First-principles data

gas-phase ion-pair formation e⁻ + Ru(OMe)2 → Ru(OMe)⁺ + OCH3⁻ + e⁻ | B2GP-PLYP-D3(BJ)//ωB97X-D3(BJ) (remark: not checked against measurements) | thermochemical threshold Eth(0 K) 9.22 eV
gas-phase ion-pair dissociation e⁻ + OsO₂F → OsOF⁺ + O⁻ + e⁻ | r2SCAN-D4//ωB97X-D3(BJ) (remark: not checked against measurements; a ground state's spin is unsure) | thermochemical threshold Eth(0 K) 14.60 eV
dissociative electron attachment to gas-phase InHCl₂ yielding Cl⁻ and InHCl | r2SCAN-D4//ωB97X-D3(BJ) (remark: not checked against measurements) | thermochemical threshold Eth(0 K) 0.29 eV
Cl-loss channel forming WCl₄(C₂H₄)⁻ in DEA to gaseous WCl₅(C₂H₄) | ωB97M-V//ωB97X-D3(BJ) (remark: not checked against measurements) | thermochemical threshold Eth(0 K) -0.80 eV
gas-phase ion-pair dissociation e⁻ + POBr → PBr⁺ + O⁻ + e⁻ | CCSD(T)//ωB97X-D3(BJ) (remark: not checked against measurements) | thermochemical threshold Eth(0 K) 13.97 eV
the gas-phase dissociative electron attachment e⁻ + ZrCl(OH)2 → Zr(OH)2⁻ + Cl | CCSD(T)//ωB97X-D3(BJ) (remark: not checked against measurements) | thermochemical threshold Eth(0 K) 4.75 eV
gas-phase dissociative electron attachment e⁻ + SiEt2 → SiEt⁻ + C2H5 | B2GP-PLYP-D3(BJ)//ωB97X-D3(BJ) (remark: not checked against measurements) | thermochemical threshold Eth(0 K) 2.08 eV
electron-impact ion-pair formation from gas-phase Ga(OSiH₃) giving Ga⁺ + SiH₃O⁻ | CCSD(T)//ωB97X-D3(BJ) (remark: not checked against measurements) | thermochemical threshold Eth(0 K) 7.83 eV
reaction Al(OH₂)(g) + e⁻ → Al⁻(g) + H₂O(g) | r2SCAN-D4//ωB97X-D3(BJ) (remark: not checked against measurements; a structure keeps a stray imaginary mode; the neutral has a lower form) | thermochemical threshold Eth(0 K) -0.22 eV
I-loss channel forming AsI⁻ in DEA to gaseous AsI₂ | B2GP-PLYP-D3(BJ)//ωB97X-D3(BJ) (remark: not checked against measurements) | thermochemical threshold Eth(0 K) 0.55 eV
reaction V(NH₂)(g) + e⁻ → V⁻(g) + NH₂(g) | ωB97M-V//ωB97X-D3(BJ) (remark: not checked against measurements) | thermochemical threshold Eth(0 K) 2.87 eV
appearance of F⁺ from gaseous AsHF₂ under electron impact (co-products: AsHF + 2 e⁻) | B2GP-PLYP-D3(BJ)//ωB97X-D3(BJ) (remark: not checked against measurements) | thermochemical threshold Eth(0 K) 21.96 eV
gas-phase dissociative electron attachment e⁻ + WF5(OEt) → WF5⁻ + OEt | PBE0-D3(BJ)//ωB97X-D3(BJ) (remark: not checked against measurements; a structure keeps a stray imaginary mode) | thermochemical threshold Eth(0 K) 1.55 eV
gas-phase dissociative electron attachment e⁻ + SeCl(OMe) → Se(OMe) + Cl⁻ | r2SCAN-D4//ωB97X-D3(BJ) (remark: not checked against measurements) | thermochemical threshold Eth(0 K) -0.88 eV
the gas-phase dissociative ionization e⁻ + PtOBr → PtBr⁺ + O + 2 e⁻ | PBE0-D3(BJ)//ωB97X-D3(BJ) (remark: not checked against measurements; a ground state's spin is unsure) | thermochemical threshold Eth(0 K) 13.12 eV
gas-phase dissociative ionization e⁻ + ZnEtBr → ZnEt⁺ + Br + 2 e⁻ | PBE0-D3(BJ)//ωB97X-D3(BJ) (remark: not checked against measurements) | thermochemical threshold Eth(0 K) 11.03 eV